crystal & space group & case & theory & remark & result & measured \\
\hline
epsilon-GaSe & - & 2D sheet, N = 3 layers & LDA & - & electron affinity 4.17 eV & GaSe (phase not stated): electron affinity = 3.35 eV \\
Al$_{2}$Pd$_{3}$ & I4/mmm & neutral missing Al atom, aluminum-rich, 25 atoms/cell & r²SCAN & - & defect formation energy 2.32 eV & - \\
In2AsN & P-4m2 & - & GGA-PBE & - & density 5.982 g/cm³; mean distance to the nearest neighbour 2.360 Å; mean distance from N to its 4 nearest neighbours 2.278 Å; mean distance from As to its 4 nearest neighbours 2.604 Å & - \\
PtSeTe(11$\bar{2}$0) & P3m1 & t$_{film}$ = 5.9 Å & GGA-PBEsol & - & mean distance to the nearest neighbour 2.510 Å; distance between the film's outermost nuclei 3.737 Å; shortest distance between two atoms 2.427 Å & - \\
Y$_{2}$ScAlO$_{6}$ & P$\bar{6}$m2 & neutral Li interstitial defect, calculated in a cell of 30 atoms & GGA-PBEsol & - & largest shift of a host atom 0.204 Å & - \\
delafossite AgRhO2 & R-3m & Mn substituting for Ag, 25% Mn & GGA-PBE & - & lattice constant a 3.116 Å; lattice constant c 18.54 Å; mean distance from the doped site to its 2 nearest neighbours 1.970 Å; change in volume per atom -1.049 % & - \\
GaVGe$_{2}$(11$\bar{2}$0) & P3m1 & t$_{film}$ = 6.2 Å & GGA-PBEsol & doubtful: the cell's symmetry or starting geometry may have kept it from a lower structure & mean distance to the nearest neighbour 2.498 Å; distance between the film's outermost nuclei 4.872 Å; shortest distance between two atoms 2.437 Å & - \\
hexagonal WC & P$\bar{6}$m2 & Se substitutional on C, (0001)-oriented, in-plane biaxial strain of -3%, 1 of 18 sites doped & GGA-PBEsol & - & density of states within about 0.4 eV of the Fermi level 0.117 states/eV per atom & - \\